Simulation summary

[LC-ωPBE-D3(BJ)/SMD//B3LYP-D4] cleavage of the Ga–O bond of Ga(OH)2(H2O)–OSi(OH)3, a molecular model of gallium silicate, by HF together with H3O⁺ in water, reactants plus 3 explicit H2O, preformed etchant complex conc. 1 M, incoming group attaches to the metal first (remark: this method missed its lab check; the change with temperature is unreliable; the metal has fewer neighbors than in many solids, so may react far more easily than its film; the metal may hold too few waters; ωB97M-V's barriers on metals are below measured ones; forms with a further bridge, which can be much lower, were left out): log10 of the per-bond transition state theory rate in s⁻¹ at 80 °C with 1 M preformed etchant complex = 6.1
[LC-ωPBE-D3(BJ)/SMD//B3LYP-D4] the aqueous cleavage of the Si-O bond of Si(OH)3-OH by OH⁻, 6 further explicit waters, etchant at 1 mol/L, associative path (remark: this method missed its lab check; the change with temperature is unreliable): log10 of the Eyring rate constant per bond (s⁻¹) at 80 °C and 1 M etchant = 3.9
[LC-ωPBE-D3(BJ)/SMD//B3LYP-D4] aqueous reaction SiF3-N(SiH3)2 + HF2⁻ (Si–N scission, SiN_x cluster model), 4 additional explicit water molecules, 1 M etchant, associative mechanism (remark: this method missed its lab check; the change with temperature is unreliable; ωB97M-V's Si-N barriers are far below those from measured etch rates): log10 of the Eyring rate constant per bond (s⁻¹) at 80 °C and 1 M etchant = 7.3
[ωB97M-V/C-PCM//B3LYP-D4] aqueous oxidation of the Si-Si bond of SiF-Si across the dimer of a nine-atom cage cut from Si(100) and capped with H (a cluster model of silicon) by HO2⁻, extra explicit H2O: 3, etchant: 1 mol/L, reaction type: multistep oxidation (remark: this method missed its lab check; the change with temperature is unreliable; rough, as its top isn't a saddle): log10 of the Eyring rate constant per bond (s⁻¹) at 80 °C and 1 M etchant = 6.6
[PBE0-D3(BJ)/SMD//B3LYP-D4] aqueous cleavage of the Si-C bond of Si(OH)3-C2H5 (a cluster model of a low-k film, as made or after a plasma) by acid hydrolysis with H3O⁺, explicit solvation by 3 extra waters, 1 molar etchant, dissociative channel (remark: this method missed its lab check; the change with temperature is unreliable; probably too high, as the hydronium must stay beside the bond): log10 of the Eyring rate constant per bond (s⁻¹) at 80 °C and 1 M etchant = -12.7, log10 of the Eyring rate constant per bond (s⁻¹) at 160 °C and 1 M etchant = -9.7
[ωB97M-V/C-PCM//B3LYP-D4] InCl2(H2O)–NHIn(OH)2(H2O) + H2O (aqueous In–N cleavage, InN cluster model), extra explicit H2O: 3, medium: pure water, reaction: hydrolysis (remark: this method missed its lab check; the change with temperature is unreliable; the metal has fewer neighbors than in many solids, so may react far more easily than its film; the metal may hold too few waters; ωB97M-V's barriers on metals are below measured ones; forms with a further bridge, which can be much lower, were left out): decadic logarithm of the Eyring–Polanyi rate per bond in s⁻¹ at 80 °C in neat water = 4.5, decadic logarithm of the Eyring–Polanyi rate per bond in s⁻¹ at 160 °C in neat water = 6.3
[r2SCAN-D4/SMD//B3LYP-D4] HF-mediated Sc–N bond scission in the ScN model cluster ScCl2(H2O)-NHSc(OH)2(H2O) in water, plus 3 explicit H2O, etchant conc. 1 M, route beginning with attachment of the incoming group to the metal (remark: this method missed its lab check; the change with temperature is unreliable; the metal has fewer neighbors than in many solids, so may react far more easily than its film; the metal may hold too few waters; ωB97M-V's barriers on metals are below measured ones; forms with a further bridge, which can be much lower, were left out): log10 of the Eyring rate constant per bond (s⁻¹) at 80 °C and 1 M etchant = 4.4
[PBE0-D3(BJ)/SMD//B3LYP-D4] the aqueous cleavage of the Ga-N bond of Ga(NH2)2(NH3)-NHGa(NH2)2(NH3) (a cluster model of GaN) by H2O2 (keeping its O-O bond), 3 further explicit waters, etchant at 1 mol/L, a path on which the metal first binds the new group (remark: this method missed its lab check; the change with temperature is unreliable; the metal has fewer neighbors than in many solids, so may react far more easily than its film; the metal may hold too few waters; ωB97M-V's barriers on metals are below measured ones; forms with a further bridge, which can be much lower, were left out): log10 of the Eyring rate constant per bond (s⁻¹) at 80 °C and 1 M etchant = 7.1
[ωB97M-V/C-PCM//B3LYP-D4] aqueous HCl etching of the Hf–O bond of Hf(OH)3-OZr(OH)3 (cluster model of doped/mixed HfO2), reactants plus 3 explicit H2O, preformed etchant complex conc. 1 M, incoming group attaches to the metal first (remark: this method missed its lab check; the change with temperature is unreliable; the metal has fewer neighbors than in many solids, so may react far more easily than its film; the metal may hold too few waters; ωB97M-V's barriers on metals are below measured ones; forms with a further bridge, which can be much lower, were left out): log10 of the per-bond transition state theory rate in s⁻¹ at 80 °C with 1 M preformed etchant complex = 3.2
[ωB97M-V/C-PCM//B3LYP-D4] H3PO4-mediated Si–O bond scission in the SiO2 model cluster SiF3-OSiF3 in water, 3 additional explicit water molecules, 1 M etchant, associative mechanism (remark: this method missed its lab check; the change with temperature is unreliable): log10 of the Eyring rate constant per bond (s⁻¹) at 80 °C and 1 M etchant = 5.6, log10 of the Eyring rate constant per bond (s⁻¹) at 160 °C and 1 M etchant = 4.9
[PBE0-D3(BJ)/SMD//B3LYP-D4] combined attack of HF and H3O⁺ on a SiH(GeH3)2-GeH3 cluster representing SiGe with Si–Ge bond rupture in aqueous medium, 3 extra explicit H2O, [preassociated etchant] = 1 M, direct route, no adduct (remark: this method missed its lab check; the change with temperature is unreliable; a lower path may exist; ωB97M-V's barriers for Ge and SiGe are far above those from measured etch rates): log10 of the per-bond transition state theory rate in s⁻¹ at 80 °C with 1 M preformed etchant complex = -9.9
[r2SCAN-D4/SMD//B3LYP-D4] oxidative reaction between the ClO⁻ ion and the Si–H bond of Si(SiH3)F2–H (a molecular model of silicon) in aqueous medium, extra explicit H2O: 3, etchant: 1 mol/L, reaction type: multistep oxidation (remark: this method missed its lab check; the change with temperature is unreliable; only the oxidant's O transfer was searched, and its Cl transfer may be much faster): log10 of the Eyring rate constant per bond (s⁻¹) at 80 °C and 1 M etchant = 6.0